DFT results

r²SCAN predicts that the (010) face of YCuZn (C2/m) (outermost layer YCuZn, subsurface YCuZn) has a surface energy of 1.4 J/m2.

r²SCAN predicts that the (100) face of MgNi2Sn (Fm-3m) (outermost layer half a plane of Ni, subsurface MgSn) has a surface energy of 1.7 J/m2.

r²SCAN predicts that the (100) surface of LiH2PO3 (Pna21) (ending in O over Li) has a surface energy of 0.4 J/m2.

r2SCAN+rVV10 predicts that the (010) surface of RbBiSiS4 (P21/c) (ending in half a plane of S over half a plane of S and S) has a surface energy of 0.4 J/m2.

r2SCAN+rVV10 gives the (100) face of Sr3SbP (Pnma) (outermost layer 2 Sr, subsurface Sb) a surface energy of 0.7 J/m2.

r²SCAN predicts that the (001) face of Pd2Sn (Pnma) (outermost layer Pd, subsurface Sn) has a surface energy of 1.3 J/m2.

r²SCAN predicts that the (100) surface of YMnSe3 (Pnma) (ending in Se over Y) has a surface energy of 0.3 J/m2.

r²SCAN gives the (11-20) face of BaSeF6 (R-3m) (outermost layer 2 F, subsurface BaSeF2) a surface energy of 0.2 J/m2.